Computed values

| formula | symmetry | method | result | experiment |
|---|---|---|---|---|
| Ba₂In₂Bi₃ | No. 12 | r2SCAN+rVV10 | occupied Bi 6s band centre relative to EF -10.83 eV; number of electrons in occupied 6p states per Bi atom 4.0; occupied Bi 6p band centre relative to EF -2.25 eV | - |
| α-mercury(II) iodide | No. 137 | r2SCAN+rVV10 | density of states effective mass for electrons 0.21 m0; effective DOS Nc (T = 300 K) 2.5e+18 per cm³; spacing of the two lowest CBs 1.09 eV; effective mass (holes) 0.94 m0; mdh* 1.8 m0; hole effective density of states (Nv) at 300 K 6e+19 per cm³ | HgI2 (phase not stated): hole mass = 1.03 m_e (single crystal, in the basal plane, 1.2 K, cyclotron resonance) |